DFT results

Calculations on tetragonal GaAu3Ba2Sb4 (space group #115) with r²SCAN+rVV10 yield a shortest Au–Sb bond length of 2.71 Å, a shortest Ga–Sb bond length of 2.83 Å and a shortest Ba–Au bond length of 3.64 Å.

With DFT-r2SCAN, we obtain for tetragonal Ni4Ti2ZrSb4 (space group #121) a shortest Ni–Sb bond length of 2.50 Å, a shortest Ti–Ni bond length of 2.52 Å and a shortest Zr–Ni bond length of 2.56 Å.

Calculations on tetragonal VYbLi2F8 (space group #82) with r²SCAN+U yield a shortest Li–F bond length of 1.88 Å, a shortest V–F bond length of 2.04 Å and a shortest Yb–F bond length of 2.20 Å.

Calculations on SrCrNiAs2 (space group I-4m2) with DFT-r2SCAN yield a shortest Cr–As bond length of 2.42 Å, a shortest Ni–As bond length of 2.42 Å and a shortest Sr–As bond length of 3.29 Å.

With r²SCAN+rVV10, we obtain for triclinic RbTl2C2O6 (space group #2) a shortest C–O bond length of 1.27 Å, a shortest Tl–O bond length of 2.33 Å and a shortest Rb–O bond length of 2.85 Å.

With DFT-r2SCAN, we obtain for Ta4SnC2As (space group P-6m2) a shortest Ta–C bond length of 2.19 Å, a shortest Ta–As bond length of 2.65 Å and a shortest Ta–Sn bond length of 2.97 Å.

Calculations on Y6MgAl5 (space group Cmmm) with DFT-r2SCAN yield a shortest Y–Al bond length of 3.09 Å and a shortest Y–Mg bond length of 3.17 Å.

With DFT-r2SCAN, we obtain for Co4Pt5 (space group I4/mmm) a shortest Co–Co distance of 2.53 Å, a shortest Co–Pt bond length of 2.63 Å and a shortest Pt–Pt distance of 2.63 Å.

Calculations on CsBrO3 (space group R3m) with DFT-r2SCAN yield a shortest Br–O bond length of 1.66 Å and a shortest Cs–O bond length of 3.23 Å.

With r²SCAN+rVV10, we obtain for orthorhombic Bi3NiSr (space group #31) a shortest Ni–Bi bond length of 2.57 Å and a shortest Sr–Ni bond length of 3.31 Å.

With r²SCAN+rVV10, we obtain for Na3LaHo2Se6 (space group C2/m) a shortest Ho–Se bond length of 2.86 Å, a shortest Na–Se bond length of 2.94 Å and a shortest La–Se bond length of 2.98 Å.

With DFT-r2SCAN, we obtain for hexagonal SnNi5Nd (space group #194) a shortest Ni–Ni distance of 2.44 Å, a shortest Ni–Sn bond length of 2.58 Å and a shortest Nd–Ni bond length of 2.82 Å.

Calculations on tetragonal Al3CuPt4Ca2 (space group #115) with DFT-r2SCAN yield a shortest Pt–Al bond length of 2.45 Å, a shortest Pt–Cu bond length of 2.55 Å and a shortest Ca–Pt bond length of 3.11 Å.

Calculations on KGaSi3O8 (space group P-1) with DFT-r2SCAN yield a shortest Si–O bond length of 1.59 Å, a shortest Ga–O bond length of 1.81 Å and a shortest K–O bond length of 2.81 Å.

With DFT-r2SCAN, we obtain for monoclinic GaMnCuS3 (space group #8) a shortest Ga–S bond length of 2.24 Å, a shortest Cu–S bond length of 2.28 Å and a shortest Mn–S bond length of 2.38 Å.

With DFT-r2SCAN, we obtain for tetragonal AuBiOTe (space group #129) a shortest Bi–O bond length of 2.36 Å, a shortest Au–Au distance of 2.87 Å and a shortest Au–Te bond length of 2.92 Å.